DFT results

| compound | symmetry | case | theory | remark | γ_surf [J/m^2] |
|---|---|---|---|---|---|
| C1b MnPtSn(3 3 1) slab | - | - | r²SCAN | - | 1.18 |
| In5AsP4 | I-4 | (110) surface | r2SCAN+rVV10 | - | 1.00 |
| monoclinic MoP2O7(1 1 0) slab | C2 | - | r2SCAN+U | may be polar | 1.21 |
| orthorhombic La2MgCo2(0 1 0) slab | Cmmm | - | r²SCAN | - | 0.69 |
| tetragonal CuHgSe2(2 1 1) slab | I-42d | - | r2SCAN+rVV10 | - | 0.48 |
| tetragonal BaTl8(3 0 1) slab | I4/mmm | - | r2SCAN+rVV10 | - | 0.50 |
| trigonal PbSb4Te7(0001) slab | P-3m1 | - | r2SCAN+rVV10 | - | 0.16 |
| TiSnO4 | P-421m | (110) surface | r2SCAN+U | - | 0.91 |